First-principles data

Q: What does RPBE//rev-vdW-DF2 give for the dissociation of adsorbed HCOOH into adsorbed HCOO and H on Rh(211) at an EtCp precoverage of 1.7 nm⁻² (slab cell with a surface area of 1.78 nm²) (remark: the clean surface's cell may differ in width)?
A: The ΔETS relative to the clean surface (gas-phase reference for both) is -0.10 eV.

Q: What does HISS give for a single oxygen vacancy flanked by 2 N that substitute for 2 O, near the interface of amorphous HfO2 on amorphous In2O3 (distance from interface 1 into the amorphous In2O3: 0.6 Å) (remark: one site in one model; a lower state of another sort isn't counted; a lower structure may be missing; includes a wider rearrangement of the stack; an unsure charge correction; not checked against measurements)?
A: The passivation energy relative to N2 and O2 molecular reservoirs (negative = exothermic), EF at midgap of amorphous In2O3 is 2.63 eV.

Task: estimate the ωB97M-V//ωB97X-D3(BJ) result for the gas-phase dissociative electron attachment e⁻ + Y(NH2)(OiPr)2 → Y(NH2)(OiPr) + OiPr⁻ (remark: not checked against measurements).
Answer: thermochemical threshold at 0 K 3.22 eV

Task: estimate the r²SCAN result for a Zn atom (bonded to 4 O; 1.99 Å from the defect) at an O vacancy (charge 0; the missing O was bonded to 1 Ga and 3 Zn; nearest metals Zn at 1.5 Å, Ga at 1.6 Å, Zn at 2.0 Å, Zn at 2.7 Å and Zn at 3.5 Å) in amorphous phase of In-Ga-Zn-O with 1:3:6 cation stoichiometry (remark: such values missed their lab check; a learned potential made the glass).
Answer: ⁶⁷Zn quadrupole coupling C_Q (eQV_zz/h) -10.8 MHz and asymmetry parameter of the nuclear quadrupole interaction 0.25

Task: estimate the HSE06-D3(BJ)//r2SCAN+rVV10 result for the etch step (*Ge)SiH2F → *GeF + SiH2(g) (SiH2 leaving) on slab of Ge(111) whose top-layer atoms are each capped with one H (A_cell = 1.25 nm²) (remark: r2SCAN+rVV10 missed its lab check on desorption; other bonds change too).
Answer: ΔEr (final state: separated products) 3.88 eV

Q: What does rev-vdW-DF2 give for the reaction Ti(cyclo[CCHCHCHCHCH])* → Ti* + cyclo[CCHCHCHCHCH]* on Si/Ti-terminated C54-TiSi2(131) (axes a < b < c)?
A: The Ti-C bond length in the transition state (breaking bond) is 2.29 angstrom, the absolute value of the transition-state imaginary frequency, frozen slab is 99 1/cm, the Bader charge on the adsorbate in the transition state (net) is -0.48 e and the ΔE_ZPE‡ for the forward reaction is -0.04 eV.

Q: What does optB88-vdW//rev-vdW-DF2 give for AlH2(iPr-amd) adsorbed on Al/Ni-terminated NiAl(110) (iPr-amd: N,N'-diisopropylacetamidinate) (remark: the same calculation in rev-vdW-DF2 missed its lab check on binding energies)?
A: The adsorption Gibbs free energy ΔG_ads(T, p) at T = 400 °C and p = 10 Pa, harmonic approximation is -0.28 eV.

Task: estimate the HSE06 ΔSCF on r2SCAN+rVV10 geometries result for an O atom (in C2H6ClO3Si; bonded to O and Si) of the adsorbed product of the step O-SiMe2Cl* + O3 → O-SiMeCl(OOOMe)* (earlier: SiMe2Cl2 binds at O-H and loses Cl as HCl) on α-cristobalite SiO2(101) surface with 4.9 single silanol groups per nm² (0.61 nm⁻² coverage) (remark: its lab check passed, but had no case like this; the product may have lower forms; less sure, as electrons probably drifted into a level that the hole pulls down).
Answer: EB(O 1s) (adsorbate-free surface E_vac = 0, calibrated to one experimental line) 538.95 eV and O 1s BE shift from the substrate signal 1.00 eV

Task: estimate the HSE06 result for the F_O–Hf_Y pair in cubic yttrium(III) oxide (Ia-3) (charge -2, spin 1, on the Y site with 6 O at a mean 2.28 Å, about C1 symmetry, nucleus: O with 4 Y at 2.21 to 2.32 Å, 2.23 Å from the atom with the most spin).
Answer: p contribution to the site's PAW-sphere spin magnetisation 0.015 electrons

Task: estimate the r2SCAN+rVV10 result for the reaction Si-H + HBr → Si-Br + H2 of one molecule with one Si-H bond in amorphous hydrogenated silicon carbonitride (a-SiCN:H) containing 21 at.% hydrogen (Si46N32C26H28 model) (at one 1.49 Å bond picked for a low transition state, with the attacked Si bonded to H at 1.49, N at 1.77, C at 2.01 and C at 2.08 Å, and the leaving H to 1 Si) (remark: the glass is a bond-switching model; this glass's gap and easiest reactions may be those of defects; the molecule splits at another bond first).
Answer: ΔE_ZPE for the reaction of the free gas with the empty glass, with the by-product removed to the gas phase -0.10 eV

Task: estimate the r2SCAN on HSE06 geometries result for the Al_Si–Si_Hf pair in zircon-type hafnium orthosilicate (charge 0, spin 1/2, about C1 symmetry, nucleus: Al with 4 O at 1.73 to 1.87 Å, part of the defect, 1.87 Å from the atom with the most spin) (remark: a lower, rearranged state exists; the sign means little, as η is near 1).
Answer: ²⁷Al CQ 7.44 MHz

Task: estimate the r2SCAN+rVV10 result for a gain peak (mostly the symmetric Ge-H stretch of GeH2 bonded to two Ge) in the infrared difference spectrum (after less before, reacting groups only, field normal to the surface, 20 cm-1 line width) of the step Ge2H6(g) → Ge2H5* + H* (at the two atoms of one dimer (bare Si and bare Ge)) on otherwise H-terminated Si(001)-2×1 (2.4 nm² per periodic cell) (remark: not checked against measurements; the product may have lower forms).
Answer: integrated absorption intensity A gained per cell, as for one IR line of equal height 17 km/mol